Simulation summary

Within DFT (r2SCAN), aurous sulfide (space group Pn-3m) (biaxial ε∥ = +2%, (001) plane) is found to have an energy relative to the unstrained cell of 1.269 meV/atom and a mean in-plane stress, positive in tension of 0.436 GPa. Within vdW-DF-cx, zinc blende gallium(III) arsenide (+2.4% strain applied along the [110] axis) is found to have an energy relative to the unstrained cell of 4.218 meV/atom and a uniaxial stress, positive in tension of 2.430 GPa. Within MACE-MPA-0 (machine-learned potential), CdTi2 (space group I4/mmm) (biaxial ε∥ = +0.8%, (001) plane) is found to have an energy relative to the unstrained cell of 0.904 meV/atom and a mean in-plane stress, positive in tension of 0.962 GPa. zinc blende aluminium phosphide (space group F-43m) (biaxially strained by +2% in the (001) plane, cell otherwise fixed) was studied in GFN1-xTB (tight binding), where its energy relative to the unstrained cell equals 7.829 meV/atom and its mean in-plane stress, positive in tension equals 2.797 GPa. 2H-silicon carbide (space group P6_3mc) (strained +1.5% in shear between [0001] and [11-20]) was studied in EDIP (force field), where its energy relative to the unstrained cell equals 1.036 meV/atom and its shear stress equals 2.128 GPa. Within PET-MAD-S 1.6 (machine-learned potential), 1T-LiTiS2 (space group P-3m1) (+0.8% biaxial strain in the (11-20) plane) is found to have an energy relative to the unstrained cell of 0.919 meV/atom and a mean in-plane stress, positive in tension of 1.161 GPa. Within revPBE+D3(BJ), GaAlN2 (space group P4/mmm) (+1.5% uniaxial strain along [110]) is found to have an energy relative to the unstrained cell of 1.927 meV/atom and a uniaxial stress, positive in tension of 4.583 GPa. Within rev-vdW-DF2, Si2CSn (space group Fmm2) (-1% uniaxial strain along [001]) is found to have an energy relative to the unstrained cell of 0.889 meV/atom and a uniaxial stress, positive in tension of -1.486 GPa. Within GFN1-xTB (tight binding), zinc blende indium(III) phosphide (space group F-43m) (uniaxial [001] strain of +1.5%, laterally clamped) is found to have an energy relative to the unstrained cell of 1.677 meV/atom and a uniaxial stress, positive in tension of 1.328 GPa. Within PET-OMat-S (machine-learned potential), hexagonal Li3P (space group P63/mmc) (-1% biaxial strain in the (0001) plane) is found to have an energy relative to the unstrained cell of 1.131 meV/atom and a mean in-plane stress, positive in tension of -1.262 GPa. Within Stillinger-Weber (force field), zinc blende ZnSe (space group F-43m) (biaxial ε∥ = -2%, (001) plane) is found to have an energy relative to the unstrained cell of 5.246 meV/atom and a mean in-plane stress, positive in tension of -1.894 GPa. theta-tantalum mononitride (+4.5% strain applied along the [0001] axis) was studied in PET-MAD-S 1.6 (machine-learned potential), where its energy relative to the unstrained cell equals 41.86 meV/atom and its uniaxial stress, positive in tension equals 26.30 GPa. Within DFT (PBEsol), cubic aluminum arsenide (uniaxial [111] strain of +2.25%, laterally clamped) is found to have an energy relative to the unstrained cell of 4.911 meV/atom and a uniaxial stress, positive in tension of 3.050 GPa. Mo (space group Im-3m) (-0.8% biaxial strain in the (001) plane) was studied in PET-OMat-S (machine-learned potential), where its energy relative to the unstrained cell equals 3.089 meV/atom and its mean in-plane stress, positive in tension equals -3.961 GPa. Within vdW-DF-cx, wurtzite ZnO (space group P63mc) (+2.25% uniaxial strain along [0001]) is found to have an energy relative to the unstrained cell of 2.558 meV/atom and a uniaxial stress, positive in tension of 3.380 GPa. Within DFT (PBE), α-lithium aluminum oxide (biaxial ε∥ = -0.8%, (11-20) plane) is found to have an energy relative to the unstrained cell of 1.120 meV/atom and a mean in-plane stress, positive in tension of -2.756 GPa.